Calculated properties

CuGe2Sb2 in R3 by r2SCAN+rVV10 → formation energy 0.15 eV/atom
Li3Mn9O16 in C2 by r2SCAN+U → formation energy -2.05 eV/atom
Ti8Si in Cm, #8 by r2SCAN meta-GGA → formation energy -0.20 eV/atom
Ag3BaP in P3m1, #156 by r2SCAN meta-GGA → formation energy -0.37 eV/atom
AgBSe2 in I-42d by r2SCAN+rVV10 → formation energy -0.13 eV/atom
WZnSiN4 in R-3, #148 by r2SCAN meta-GGA → formation energy -0.60 eV/atom
FeAcSiH in P4/nmm, #129 by r2SCAN meta-GGA → formation energy -0.54 eV/atom
LiCrO2 (lithium chromium oxide) in R-3m, #166 by r2SCAN+U → formation energy -2.37 eV/atom